Computed values

Formula  System  Theory  Remark  Result
gaseous SbMe2F  -  PBE0-D3(BJ)  -  molecular dipole moment 2.71 D; HOMO level -7.06 eV; theoretical energy difference between the LUMO and the HOMO 6.08 eV; zero-point correction 194.1 kJ mol⁻¹; standard-state entropy at 298 K 349 J/(mol K); harmonic frequency of the mode with the highest IR intensity 593 1/cm
an extra Sn atom in hydrogenated amorphous silicon nitride (SiN:H) with 20% H  charge 0, mean over cells' lowest sites  DD-PBE0 on r²SCAN geometries  not checked against measurements; the glass is a bond-switching model; the guest binds to a flaw of the glass in some cells  solution energy relative to a free tin atom -1.27 eV
amorphous phase of In-Ga-Zn-O with 10:1:1 cation stoichiometry  In atom (neighbours O at 2.19, 2.20, 2.21, 2.22, 2.24 and 2.33 Å; nearest metal Zn at 3.02 Å; 4.65 Å from the defect) at an O vacancy (charge +1; the missing O was bonded to 3 In and 1 Zn; nearest metals In at 2.2 Å, In at 2.2 Å, Zn at 2.7 Å, In at 2.8 Å and Zn at 3.7 Å)  HSE06 on r²SCAN geometries  not checked against measurements; a learned potential made the glass; this method's Ga and In couplings were 30 to 70% too small in two measured radicals; the isotropic part lacks core polarization; this form is never the stable one in HSE06  isotropic part of the ¹¹⁵In hyperfine tensor 127 MHz; principal value of A(¹¹⁵In) with the smallest magnitude 120 MHz; second-strongest principal hyperfine coupling to the indium-115 nucleus 121 MHz; ¹¹⁵In HFCC (largest-magnitude principal component) 139 MHz
free pair of neutral yttrium and iridium atoms  lowest electronic state found, classical scattering, repulsive part of the potential, Ir projectile on a stationary Y target, lab-frame energy  scalar-relativistic r²SCAN  not checked against measurements  nuclear stopping cross-section εn at an incident energy of 316 eV 657 eV Å²; nuclear stopping cross-section εn at an incident energy of 949 eV 1340 eV Å²; nuclear stopping cross-section εn at an incident energy of 3162 eV 2630 eV Å²; nuclear stopping cross-section εn at an incident energy of 9486 eV 4380 eV Å²
β-Si3N4  substitutional Mg impurity at the Si site next to a N vacancy, charge -1, on the N site with 3 Si at 1.73 Å, atom: Mg with 3 N at 1.94 to 1.95 Å, part of the defect  HSE06 ΔSCF on r²SCAN geometries  such values missed their lab check, which had only other elements; the frozen core may make Mg's shifts 10 to 20% too large  Mg 2p core-level shift with respect to Mg_Si in the -2 charge state 1.54 eV
Pca2₁ Hf0.5Zr0.5O2 with 6.25% Gd on cation sites, compensated by vacancies on 1.56% of O sites  (111) thin film, in-plane biaxial strain -2%, one Hf15Zr15Gd2O63 quasirandom supercell, homogeneous ferroelectric switching along the Pbcm path in which O²⁻ penetrates the cation planes  DFT-PBEsol  the same calculation in r2SCAN+rVV10 missed its lab check; real films switch at far lower fields  ideal coercive field from the steepest point of the switching energy profile, forward 15.6 MV/cm; intrinsic switching field from the maximum slope of the energy path, backward 15.0 MV/cm
Si-Si bond cleavage in Si(OH)3-SiH2OH (a cluster model of silicon) by HF2⁻ in aqueous solution  3 added explicit waters, c(etchant) = 1 mol/L, along the associative path  ωB97M-V/C-PCM//B3LYP-D4  this method missed its lab check  ΔGRC relative to isolated reactants (T = 25 °C) 2.3 kJ mol⁻¹; free energy of TS1 (Si–F formation with H transfer) relative to the isolated reactants at 25 °C 37.7 kJ mol⁻¹; free energy of intermediate 1 (adduct) at 25 °C with respect to the separated reactants 23.6 kJ mol⁻¹; ΔG(separated reactants → TS2) for Si–Si bond cleavage at 25 °C 56.5 kJ mol⁻¹; relative free energy of the bond-cleaved second intermediate bearing a new group on its center (25 °C, sum of isolated reactants set to zero) 28.8 kJ mol⁻¹; Gibbs free energy of TS3 (2 H transfers) relative to the separated reactants at 25 °C 38.5 kJ mol⁻¹
pristine p(2×2)-reconstructed Si(100) with buckled dimers  N atom (bonded to 3 Si, and to Si of the surface) of intact adsorbed trisilylamine, at a coverage of 0.85/nm²  HSE06 ΔSCF on r²SCAN+rVV10 geometries  its lab check passed, but had no case like this; at best metastable, as a reacted form is lower  EB(N 1s) (adsorbate-free surface E_vac = 0, calibrated to one experimental line) 404.22 eV